Compound  Space group  Case  Functional  Remark  Activation energy for Nb-vacancy-mediated diffusion at equilibrium under Nb-rich conditions, referenced to the most stable site [eV]  Equilibrium activation energy Q for diffusion via Nb vacancies in the N-rich limit, measured from its lowest-energy site [eV]
diniobium nitride (Nb2N)  P-31m  copper impurity atoms dissolved, chemical potentials bounded by the elemental phases or spontaneous vacancy formation, competing compounds not considered  r²SCAN  this method missed its lab check  5.59  4.01
niobium nitride (NbN)  P-6m2  cobalt impurity atoms dissolved, chemical potentials bounded by the elemental phases or spontaneous vacancy formation, competing compounds not considered  optB86b-vdW on r²SCAN geometries  the same calculation in r2SCAN missed its lab check  5.77  3.09